DFT results

| compound | space group | system | functional | density of states within about 0.4 eV of the Fermi energy [states/eV per atom] |
|---|---|---|---|---|
| Y3SeS2 | P-3m1, no. 164 | neutral S_i center, supercell of 24 atoms | DFT-PBEsol | 0.411 |